First-principles data

Task: estimate the PET-MAD-S 1.6+D3(BJ) (machine-learned potential) result for NaLi3H4 in Pm-3m.
Answer: energy of formation -0.4 eV/atom